DFT results

- ordered PbSe₀.₈Te₀.₂ in C2/m: HSE06@PBE calculated smallest direct gap 0.661 eV
- ordered Sn₀.₅Si₀.₅O₂ in Cmmm, (010)-oriented surface, 9.7 Å thick: PBE ionization energy 6.8 eV
- PtPdSi2 in Pmn21, (100) surface, 3.6 Å film: PBEsol work function 4.9 eV
- HfTaNbC₃ in P3m1, neutral carbon vacancy (V_C) (next to 3 Hf and 3 Ta), 24-atom supercell, referenced to the pure elements: PET-OMat-S (machine-learned potential) formation energy 0.9 eV
- spinel MgRh₂O₄, neutral magnesium vacancy (V_Mg), supercell size: 28 atoms: LAK calculated widest gap near the Fermi level 1.367 eV, calculated gap between filled and empty levels 0.000 eV
- AlTaO₄ in C2/m, (110)-oriented surface, 3.6 Å thick: PBE surface energy 0.7 J/m²
- MgCd3Zn2S6 in C2: PBEsol electron effective mass 0.16 electron masses
- ordered Hf₀.₅Ti₀.₅GeSi in F222: PBEsol bulk modulus 138 GPa